We ran r²SCAN on substitutional fluorine on the oxygen site (FO) (2-fold site) in orthorhombic Al₅N₃O₃ (space group Pmm2, No. 25) (1 in 12) and found that its lattice parameter along the a axis is 3.066 Å, its b lattice parameter is 9.308 Å, its c-axis length is 4.372 Å, its mean dopant–neighbour distance over the 2 closest atoms is 1.776 Å and its relative change in volume per atom is 0.573 %.
We ran HSE06 on orthorhombic VAlF₅ (space group Immm, No. 71) and found that its lattice parameter along the a axis is 3.546 Å, its b lattice parameter is 6.237 Å, its c-axis length is 7.595 Å, its ρ is 3.418 g/cm³, its average nearest-neighbour interatomic distance is 1.828 Å and its smallest interatomic separation is 1.769 Å.